Calculated properties

La4GeTe3 (Cmmm) / RPBE / adsorption energy of N by RPBE -0.57 eV
Pr3InO (Pm-3m), (100) surface, slab: large / RPBE / adsorption energy of N by RPBE -1.90 eV
Sc20O19 (I4/m) / RPBE / adsorption energy of N by RPBE -3.43 eV
K-Cu-Ga compound KCu2Ga3 (Cmcm, orthorhombic), (100) slab / RPBE (remark: relaxed again to a volume 9% larger than its try's) / adsorption energy of N by RPBE 0.38 eV
antiperovskite Sr3PbO (Pm-3m) / RPBE / adsorption energy of N by RPBE 0.57 eV
Hf2NiP (P21/m), (012) surface / RPBE / adsorption energy of N by RPBE -1.67 eV / adsorption energy of O by RPBE -2.08 eV / adsorption energy of N less that of O by RPBE 0.41 eV
Mg-In compound Mg2In5 (C2/c, monoclinic) / RPBE (remark: +0.37 eV on another face) / adsorption energy of N by RPBE -0.18 eV
Co-Pt compound Co7Pt (Fm-3m, cubic), (111) slab / RPBE / adsorption energy of N by RPBE -0.16 eV